WC gives TaMoW2N4 (space group #156) a computed E_g of 0.00 eV.

HSE06@PBE predicts that 8H-SiC (space group #186) (+1.5% (0001) biaxial strain, out-of-plane dimension fixed) has a computed E_g of 2.66 eV. When unstrained SiC (8H, P63mc) is measured, the band gap is 2.86 eV (indirect, exciton gap).